Formula & Space group & Case & Method & Remark & Result \\
\hline
Co2ScSn & No. 225 & - & HISS & doubtful & lowest ω_opt(Γ) (< 0 if imaginary) 160.0 1/cm \\
LiTiPdGa & F-43m & - & PET-OMAD-S+D3(BJ) (machine-learned potential) & - & lowest ω_opt(Γ) (< 0 if imaginary) 196.7 1/cm \\
AgO4Re & No. 82 & - & PBEsol & - & lowest ω_opt(Γ) (< 0 if imaginary) 31.94 1/cm; average ε∞ 2.616; directionally averaged long-wavelength refractive index 1.617; refractive index difference ne − no 0.024 \\
Ti2SiN & R-3m & - & LDA & - & lowest ω_opt(Γ) (< 0 if imaginary) 183.0 1/cm \\
Al4FeMn3 & No. 123 & (110) in-plane biaxial strain of -1.5% & SevenNet-0 (machine-learned potential) & - & lowest ω_opt(Γ) (< 0 if imaginary) 104.1 1/cm \\
PbSeTeZn & No. 160 & in the unit cell of HgZnSeTe & r2SCAN & - & lowest ω_opt(Γ) (< 0 if imaginary) -44.38 1/cm \\
AgPY & No. 187 & - & PBEsol & - & lowest ω_opt(Γ) (< 0 if imaginary) 82.22 1/cm \\
C2Co4CuFeSc2 & No. 139 & P = 2 GPa & r2SCAN & - & lowest ω_opt(Γ) (< 0 if imaginary) 74.66 1/cm \\